Calculated properties

formula & system & functional & remark & ν̃_harm [1/cm] \\
\hline
Si(110):H & loss peak (mostly the Ge-H stretch of GeH bonded to three Si) in the infrared difference spectrum (after less before, reacting groups only, field normal to the surface, 20 cm-1 line width) of the step H* + H* → H2(g) (at two bonded surface atoms (Si-H and Ge-H)), cell area 1.3 nm² & r2SCAN+rVV10 & the product may have lower forms & 2063 \\
α-cristobalite SiO2(101) slab bearing 4.9 single silanols (≡Si-OH) per square nanometer of surface & band of the C-O stretch of CO bonded to Mo (the higher in wavenumber of 2 such; one mode per cell) at the reacting site after the step Mo(CO)6 → Mo(CO)5* + CO, cell area 1.6 nm² & PBEsol & such values missed their lab check in r2SCAN+rVV10; the product may have lower forms & 2096 \\